{"compound": "Ba3SrSi8", "space_group": "R32", "method": "PET-OMAD-S (machine-learned potential)", "transverse speed of sound in a polycrystal [km/s]": 2.818, "elastic Debye temperature [K]": 321.4}
{"compound": "MoW3Se12", "space_group": "R-3", "method": "DFT (PBEsol)", "transverse speed of sound in a polycrystal [km/s]": 2.821, "elastic Debye temperature [K]": 334.2}